Simulation summary

ferroelectric orthorhombic hafnia, Hf monovacancy (V_Hf), charge -3, spin 1/2, about C1 symmetry, nucleus: Hf with 7 O at 2.00 to 2.27 Å, 2.12 Å from the atom with the most spin
functional: DD-PBE0 on HSE06 geometries
remark: this charge is never the stable one; the electron may be partly the host's own; the isotropic part lacks core polarization
¹⁷⁷Hf Fermi contact hyperfine interaction: -21.8 MHz
¹⁷⁷Hf anisotropic hyperfine parameter b (A∥ = a + 2b): -0.69 MHz